Simulation summary

- Cu$_{8}$Sn$_{3}$MoSe$_{4}$S$_{8}$ in #8: r2SCANh density 5.13 g cm⁻³, energy above the lowest-energy combination of other phases 63 meV/atom